Formula  Space group  Method  Remark  Result
CaLaFeWO6  P1  HSE06 hybrid DFT  -  optical dielectric constant 4.82; refr. index 2.20; birefringence 0.029; reflectivity below the band gap 0.140; electronic contribution to the polarizability 16.7 Å³ per formula unit
Li5TaO5  C2/m  r2SCAN meta-GGA  -  optical dielectric constant 3.39; ionic dielectric constant 16.8; refr. index 1.84; birefringence 0.074; reflectivity below the band gap 0.088; electronic contribution to the polarizability 11.3 Å³ per formula unit
BaLaAgS3  Cmcm  r²SCAN and r²SCAN+rVV10  -  optical dielectric constant 5.76; ionic dielectric constant 8.82; refr. index 2.40; birefringence 0.153; reflectivity below the band gap 0.170; electronic contribution to the polarizability 22.7 Å³ per formula unit
Ba3PN  P63/mmc  HSE06 hybrid DFT  -  optical dielectric constant 8.04; refr. index 2.84; birefringence 0.088; reflectivity below the band gap 0.229; electronic contribution to the polarizability 24.2 Å³ per formula unit
In2AlF9  P321  HSE06 hybrid DFT  -  optical dielectric constant 1.93; refr. index 1.39; birefringence 0.004; reflectivity below the band gap 0.026; electronic contribution to the polarizability 10.4 Å³ per formula unit
Rb2NaCoF6  Immm  r²SCAN+U and HSE06  -  optical dielectric constant 2.21; ionic dielectric constant 3.96; refr. index 1.49; birefringence 0.010; reflectivity below the band gap 0.038; electronic contribution to the polarizability 10.2 Å³ per formula unit
lacroixite (NaAl(PO4)F)  -  HSE06 hybrid DFT  -  optical dielectric constant 2.44; refr. index 1.56; birefringence 0.024; reflectivity below the band gap 0.048; electronic contribution to the polarizability 6.33 Å³ per formula unit
cesium bromodiiodide  Pnma  r²SCAN and r²SCAN+rVV10  -  optical dielectric constant 4.10; ionic dielectric constant 3.07; refr. index 2.02; birefringence 0.578; reflectivity below the band gap 0.115; electronic contribution to the polarizability 20.6 Å³ per formula unit
POF  P21  r²SCAN and r²SCAN+rVV10  -  optical dielectric constant 2.69; ionic dielectric constant 1.74; refr. index 1.64; birefringence 0.237; reflectivity below the band gap 0.059; electronic contribution to the polarizability 3.91 Å³ per formula unit
Tb2Sn2O7  Fd-3m  r2SCAN meta-GGA  -  optical dielectric constant 4.05; ionic dielectric constant 14.1; refr. index 2.01; birefringence 0.000; reflectivity below the band gap 0.113; electronic contribution to the polarizability 17.0 Å³ per formula unit
vanadium(III) oxide  P-1  HSE06 hybrid DFT  -  optical dielectric constant 5.19; refr. index 2.28; birefringence 0.216; reflectivity below the band gap 0.152; electronic contribution to the polarizability 7.44 Å³ per formula unit
Co2CrS4  Imma  HSE06 hybrid DFT  -  optical dielectric constant 9.65; refr. index 3.11; birefringence 0.145; reflectivity below the band gap 0.263; electronic contribution to the polarizability 20.2 Å³ per formula unit
YAg3Sc2S6  C2/m  r2SCAN meta-GGA  has imaginary modes  optical dielectric constant 6.90; refr. index 2.63; birefringence 0.171; reflectivity below the band gap 0.201; electronic contribution to the polarizability 41.0 Å³ per formula unit; highest LO frequency of the IR-active modes 382 1/cm
struvite-type TlMgPO4·6H2O  -  r²SCAN and r²SCAN+rVV10  has imaginary modes  optical dielectric constant 2.57; refr. index 1.60; birefringence 0.009; reflectivity below the band gap 0.054; electronic contribution to the polarizability 18.8 Å³ per formula unit; highest LO frequency of the IR-active modes 3522 1/cm
Ag4TiTe4  I-42m  r²SCAN and r²SCAN+rVV10  -  optical dielectric constant 9.52; ionic dielectric constant 1.18; refr. index 3.08; birefringence 0.030; reflectivity below the band gap 0.260; electronic contribution to the polarizability 45.7 Å³ per formula unit
laurionite-type barium hydroxide chloride  -  HSE06 hybrid DFT  -  optical dielectric constant 3.03; refr. index 1.74; birefringence 0.014; reflectivity below the band gap 0.073; electronic contribution to the polarizability 7.00 Å³ per formula unit
BaBi2SnS6  R3  HSE06 hybrid DFT  -  optical dielectric constant 8.98; refr. index 3.00; birefringence 0.011; reflectivity below the band gap 0.250; electronic contribution to the polarizability 47.3 Å³ per formula unit
Ca2CoReO6  P21/c  HSE06 hybrid DFT  -  optical dielectric constant 5.12; refr. index 2.26; birefringence 0.056; reflectivity below the band gap 0.150; electronic contribution to the polarizability 16.0 Å³ per formula unit
LaMnTeO6  C2/c  HSE06 hybrid DFT  -  optical dielectric constant 3.83; refr. index 1.96; birefringence 0.181; reflectivity below the band gap 0.105; electronic contribution to the polarizability 14.2 Å³ per formula unit
SrAlSi5O2N7  P1  HSE06 hybrid DFT  -  optical dielectric constant 3.52; refr. index 1.88; birefringence 0.041; reflectivity below the band gap 0.093; electronic contribution to the polarizability 21.3 Å³ per formula unit
RbPt2S3  R-3m  r2SCAN meta-GGA  -  optical dielectric constant 7.27; ionic dielectric constant 2.82; refr. index 2.70; birefringence 1.114; reflectivity below the band gap 0.211; electronic contribution to the polarizability 23.7 Å³ per formula unit
Zn2SiSe4  I-42m  r2SCAN meta-GGA  -  optical dielectric constant 6.12; ionic dielectric constant 2.85; refr. index 2.47; birefringence 0.033; reflectivity below the band gap 0.180; electronic contribution to the polarizability 25.3 Å³ per formula unit
CaB5O7F3  Cmc21  r2SCAN meta-GGA  -  optical dielectric constant 2.36; ionic dielectric constant 3.03; refr. index 1.54; birefringence 0.093; reflectivity below the band gap 0.045; electronic contribution to the polarizability 12.2 Å³ per formula unit
Ba3Er4O9  R32  r2SCAN meta-GGA  -  optical dielectric constant 3.92; refr. index 1.98; birefringence 0.032; reflectivity below the band gap 0.108; electronic contribution to the polarizability 31.2 Å³ per formula unit; highest LO frequency of the IR-active modes 686 1/cm